{"compound": "amorphous InGaZnO_x (In/Ga/Zn molar ratio 2/3/1)", "system": "O atom (bonded to 4 In; 2.87 Å from the defect) at an O vacancy (charge 0; the missing O was bonded to 2 In, 1 Ga and 1 Zn; nearest metals Zn at 1.6 Å, Ga at 1.7 Å, In at 2.4 Å, In at 2.6 Å and In at 3.5 Å)", "method": "HSE06 on r2SCAN geometries", "remark": "such values missed their lab check; a learned potential made the glass", "quadrupole coupling C_Q of ¹⁷O [MHz]": -1.36}
{"compound": "amorphous InGaZnO₄ generated with a cooling rate of 270 K/ps", "system": "O atom (bonded to 3 In and 1 Ga; 2.91 Å from the defect) at an O vacancy with one H 4.0 Å away (charge -1; as H on metal; the missing O was bonded to 2 In and 1 Ga; the metals nearest to the vacant site are Zn at 1.7 Å, In at 2.0 Å, In at 2.5 Å, Zn at 3.0 Å and Ga at 3.5 Å)", "method": "r2SCAN meta-GGA", "remark": "such values missed their lab check; a learned potential made the glass; it may ionize in a larger cell; metals trap two of the electrons, and in HSE06 such forms are almost never as stable as charge +1", "quadrupole coupling C_Q of ¹⁷O [MHz]": 2.07, "field-gradient asymmetry η": 0.39}
{"compound": "amorphous Ga-Zn-O with Ga:Zn = 2:1", "system": "O atom (bonded to 1 Ga and 3 Zn; 3.39 Å from the defect) at an O vacancy (charge +2; the missing O was bonded to 2 Ga and 2 Zn; nearest metals Ga at 2.1 Å, Ga at 2.3 Å, Zn at 2.4 Å, Zn at 2.7 Å and Ga at 3.6 Å)", "method": "r2SCAN meta-GGA", "remark": "such values missed their lab check; a learned potential made the glass; the sign means little, as η is near 1", "quadrupole coupling C_Q of ¹⁷O [MHz]": 2.31, "field-gradient asymmetry η": 0.99}
{"compound": "amorphous Ga-Zn oxide (Ga:Zn = 5:1)", "system": "O atom (bonded to 3 Ga; 2.43 Å from the defect) at interstitial H (charge -1; as H on metal; nearest metals Ga at 1.6 Å, Ga at 2.3 Å, Ga at 2.8 Å, Ga at 2.9 Å and Zn at 3.0 Å)", "method": "HSE06 on r2SCAN geometries", "remark": "such values missed their lab check; a learned potential made the glass; usually not the lowest form at this charge", "quadrupole coupling C_Q of ¹⁷O [MHz]": 5.73}
{"compound": "amorphous Ga-Zn-O with Ga:Zn = 1:1", "system": "O atom (bonded to 1 Ga and 3 Zn; 2.73 Å from the defect) (the lower in coupling of 2 such) at an O vacancy (charge +2; the missing O was bonded to 2 Ga and 2 Zn; nearest metals Ga at 1.8 Å, Ga at 2.0 Å, Zn at 2.1 Å, Zn at 2.6 Å and Zn at 3.4 Å)", "method": "LAK on r2SCAN geometries", "remark": "such values missed their lab check; a learned potential made the glass", "quadrupole coupling C_Q of ¹⁷O [MHz]": -3.68}
{"compound": "amorphous InGaZnO_x (In/Ga/Zn molar ratio 1/4/1)", "system": "O atom (bonded to 3 Ga; 3.02 Å from the defect) at an O vacancy holding two H (charge 0; as two H on metals; the missing O was bonded to 1 In, 1 Ga and 1 Zn; nearest metals Ga at 1.7 Å, Zn at 2.1 Å, In at 2.3 Å, Ga at 3.3 Å and Ga at 3.7 Å)", "method": "LAK on r2SCAN geometries", "remark": "such values missed their lab check; a learned potential made the glass", "quadrupole coupling C_Q of ¹⁷O [MHz]": 4.53}
{"compound": "a-Ga₂O₃", "system": "O atom (bonded to 3 Ga at 1.86 to 1.92 Å) (the higher in coupling of 2 such), non-defective cell, melt-quench realization 6", "method": "HSE06 on r2SCAN geometries", "remark": "such values missed their lab check; a learned potential made the glass", "quadrupole coupling C_Q of ¹⁷O [MHz]": 6.15}
{"compound": "amorphous In-Zn oxide (In:Zn = 1:3)", "system": "O atom (bonded to 1 In and 3 Zn; 2.86 Å from the defect) at an O vacancy holding one H (charge +1; as H on metal; the missing O was bonded to 1 In and 3 Zn; nearest metals Zn at 1.8 Å, In at 2.1 Å, Zn at 2.5 Å, Zn at 2.6 Å and Zn at 2.9 Å)", "method": "r2SCAN meta-GGA", "remark": "such values missed their lab check; a learned potential made the glass", "quadrupole coupling C_Q of ¹⁷O [MHz]": 3.49, "field-gradient asymmetry η": 0.06}
{"compound": "amorphous In-Ga-O with In:Ga = 1:1", "system": "O atom (bonded to 1 In and 2 Ga; 3.74 Å from the defect) at interstitial H (charge +1; as a hydroxyl; nearest metals Ga at 2.4 Å, Ga at 2.5 Å, In at 2.6 Å, In at 2.6 Å and In at 2.7 Å)", "method": "HSE06 on r2SCAN geometries", "remark": "such values missed their lab check; a learned potential made the glass", "quadrupole coupling C_Q of ¹⁷O [MHz]": 5.73}
{"compound": "amorphous InGaZnO_x (In/Ga/Zn molar ratio 3/2/1)", "system": "O atom (bonded to 2 In, 1 Ga and 1 Zn; 2.53 Å from the defect) at an O vacancy (charge +2; the missing O was bonded to 1 In, 1 Ga and 1 Zn; nearest metals Ga at 2.2 Å, In at 2.5 Å, Zn at 2.6 Å, In at 3.1 Å and Ga at 3.5 Å)", "method": "HSE06 on r2SCAN geometries", "remark": "such values missed their lab check; a learned potential made the glass", "quadrupole coupling C_Q of ¹⁷O [MHz]": -2.28}
{"compound": "amorphous InGaZnO_x (In/Ga/Zn molar ratio 3/1/1)", "system": "O atom (bonded to 1 In and 2 Ga; 2.60 Å from the defect) at an O vacancy with one H 2.8 Å away (charge -1; as H on metal; the missing O was bonded to 3 In and 1 Ga; the metals nearest to the vacant site are Ga at 1.4 Å, In at 2.0 Å, In at 2.5 Å, In at 3.6 Å and Ga at 3.9 Å)", "method": "HSE06 on r2SCAN geometries", "remark": "such values missed their lab check; a learned potential made the glass; metals trap two of the electrons, and in HSE06 such forms are almost never as stable as charge +1", "quadrupole coupling C_Q of ¹⁷O [MHz]": 6.41}
{"compound": "a-In₂O₃", "system": "O atom (bonded to 4 In at 2.10 to 2.32 Å), non-defective cell, melt-quench realization 5", "method": "r2SCAN meta-GGA", "remark": "such values missed their lab check; a learned potential made the glass", "quadrupole coupling C_Q of ¹⁷O [MHz]": 2.79, "field-gradient asymmetry η": 0.47}
{"compound": "amorphous In-Ga-O with In:Ga = 1:5", "system": "O atom (bonded to 3 Ga; 2.56 Å from the defect) at an O vacancy holding one H (charge -1; as H on metal; the missing O was bonded to 1 In and 2 Ga; nearest metals Ga at 1.6 Å, Ga at 2.0 Å, In at 2.2 Å, Ga at 3.3 Å and Ga at 3.3 Å)", "method": "LAK on r2SCAN geometries", "remark": "such values missed their lab check; a learned potential made the glass; metals trap two of the electrons, and in HSE06 such forms are almost never as stable as charge +1", "quadrupole coupling C_Q of ¹⁷O [MHz]": 4.70}
{"compound": "amorphous InGaZnO_x (In/Ga/Zn molar ratio 1/3/6)", "system": "O atom (bonded to 1 In and 3 Zn at 1.92 to 2.14 Å), non-defective cell, melt-quench realization 7", "method": "r2SCAN meta-GGA", "remark": "such values missed their lab check; a learned potential made the glass", "quadrupole coupling C_Q of ¹⁷O [MHz]": 3.29, "field-gradient asymmetry η": 0.41}
{"compound": "amorphous In-Ga-Zn oxide (In:Ga:Zn = 10:1:1)", "system": "O atom (bonded to 4 In; 2.69 Å from the defect) at an O vacancy holding one H (charge -1; as H on metal; the missing O was bonded to 3 In and 1 Ga; nearest metals In at 1.8 Å, Ga at 1.9 Å, In at 2.4 Å, In at 2.8 Å and In at 3.4 Å)", "method": "LAK on r2SCAN geometries", "remark": "such values missed their lab check; a learned potential made the glass; it may ionize in a larger cell; metals trap two of the electrons, and in HSE06 such forms are almost never as stable as charge +1; the sign means little, as η is near 1", "quadrupole coupling C_Q of ¹⁷O [MHz]": -2.08}
{"compound": "amorphous In-Ga-O with In:Ga = 1:2", "system": "O atom (bonded to 2 In and 2 Ga; 3.02 Å from the defect) at interstitial H (charge +1; as a hydroxyl; nearest metals Ga at 2.4 Å, In at 2.6 Å, In at 2.7 Å, In at 3.0 Å and Ga at 3.1 Å)", "method": "HSE06 on r2SCAN geometries", "remark": "such values missed their lab check; a learned potential made the glass", "quadrupole coupling C_Q of ¹⁷O [MHz]": 3.30}
{"compound": "amorphous In-Ga-O with In:Ga = 3:1", "system": "O atom (bonded to 4 In at 2.03 to 2.28 Å), non-defective cell, melt-quench realization 7", "method": "HSE06 on r2SCAN geometries", "remark": "such values missed their lab check; a learned potential made the glass; the sign means little, as η is near 1", "quadrupole coupling C_Q of ¹⁷O [MHz]": -1.60}
{"compound": "amorphous InGaZnO_x (In/Ga/Zn molar ratio 2/1/3)", "system": "O atom (bonded to 2 Ga and 1 Zn at 1.82 to 1.97 Å), non-defective cell, melt-quench realization 6", "method": "HSE06 on r2SCAN geometries", "remark": "such values missed their lab check; a learned potential made the glass", "quadrupole coupling C_Q of ¹⁷O [MHz]": 5.55}
{"compound": "amorphous In-Ga-Zn oxide (In:Ga:Zn = 5:1:3)", "system": "O atom (bonded to 4 In; 3.27 Å from the defect) at interstitial H (charge -1; as H on metal; nearest metals Zn at 1.7 Å, Zn at 1.9 Å, In at 2.3 Å, Ga at 2.4 Å and Zn at 3.1 Å)", "method": "HSE06 on r2SCAN geometries", "remark": "such values missed their lab check; a learned potential made the glass; usually not the lowest form at this charge", "quadrupole coupling C_Q of ¹⁷O [MHz]": 2.52}
{"compound": "amorphous In-Zn oxide (In:Zn = 2:1)", "system": "O atom (bonded to 1 In and 3 Zn; 2.98 Å from the defect) at an O vacancy holding one H (charge -1; as H on metal; the missing O was bonded to 2 In and 1 Zn; nearest metals In at 1.4 Å, In at 2.0 Å, Zn at 3.1 Å, Zn at 3.2 Å and In at 3.7 Å)", "method": "r2SCAN meta-GGA", "remark": "such values missed their lab check; a learned potential made the glass; metals trap two of the electrons, and in HSE06 such forms are almost never as stable as charge +1; includes a lasting rearrangement of the glass", "quadrupole coupling C_Q of ¹⁷O [MHz]": -3.25, "field-gradient asymmetry η": 0.47}
{"compound": "amorphous In-Zn-O with In:Zn = 5:1", "system": "O atom (of a hydroxyl; neighbours In at 2.18 Å (which has 4 O), In at 2.32 Å (6 O), In at 2.32 Å (6 O); H at 0.979 Å; 0.98 Å from the defect) at interstitial H (charge -1; as a hydroxyl; nearest metals In at 2.4 Å, In at 2.7 Å, In at 2.8 Å, In at 2.8 Å and Zn at 3.2 Å)", "method": "LAK on r2SCAN geometries", "remark": "such values missed their lab check; a learned potential made the glass; it may ionize in a larger cell; metals trap two of the electrons, and in HSE06 such forms are almost never as stable as charge +1; includes a lasting rearrangement of the glass", "quadrupole coupling C_Q of ¹⁷O [MHz]": -5.83, "field-gradient asymmetry η": 0.27}
{"compound": "amorphous In-Zn-O with In:Zn = 1:2", "system": "O atom (bonded to 4 Zn at 1.92 to 2.02 Å), non-defective cell, melt-quench realization 6", "method": "HSE06 on r2SCAN geometries", "remark": "such values missed their lab check; a learned potential made the glass", "quadrupole coupling C_Q of ¹⁷O [MHz]": -3.92}
{"compound": "amorphous InGaZnO_x (In/Ga/Zn molar ratio 1/1/2)", "system": "O atom (bonded to 2 In, 1 Ga and 1 Zn; 2.63 Å from the defect) at an O vacancy holding two H (charge +2; as one H on metal and a hydroxyl; the missing O was bonded to 1 In, 1 Ga and 2 Zn; nearest metals Zn at 2.0 Å, Zn at 2.0 Å, In at 2.2 Å, Ga at 2.4 Å and Zn at 3.4 Å)", "method": "HSE06 on r2SCAN geometries", "remark": "such values missed their lab check; a learned potential made the glass", "quadrupole coupling C_Q of ¹⁷O [MHz]": 2.17}
{"compound": "amorphous In-Ga-Zn oxide (In:Ga:Zn = 1:2:1)", "system": "O atom (bonded to 1 In and 2 Ga at 1.85 to 2.35 Å), defect-free, quenched sample 5", "method": "r2SCAN meta-GGA", "remark": "such values missed their lab check; a learned potential made the glass", "quadrupole coupling C_Q of ¹⁷O [MHz]": 5.94, "field-gradient asymmetry η": 0.59}